Computed values

Q: What does PBEsol on HSE06 geometries give for interstitial N in monoclinic ZrO2 (space group P21/c) (charge +2, spin 1/2, about C1 symmetry, nucleus: Zr with 7 O at 2.02 to 2.26 Å and 1 N at 2.61 Å, 2.61 Å from the atom with the most spin) (remark: the isotropic part is numerically unsure by about 3 MHz; the isotropic part lacks core polarization)?
A: The a<sub>iso</sub>(⁹¹Zr) is -12.0 MHz.

Q: What does HSE06 give for the (Al<sub>Hf</sub> + Vac<sub>O</sub>) complex in monoclinic HZO (HfZrO<sub>4</sub>) (space group Pc) (polar orthorhombic phase, Hf and Zr in alternate (001) planes, charge +2, spin 1/2, on the O site with 2 Hf and 2 Zr at a mean 2.19 Å, about C1 symmetry, nucleus: Zr with 7 O at 2.01 to 2.36 Å, 2.36 Å from the atom with the most spin) (remark: the isotropic part is numerically unsure by about 3 MHz; the isotropic part lacks core polarization)?
A: The a<sub>iso</sub>(⁹¹Zr) is 2.76 MHz.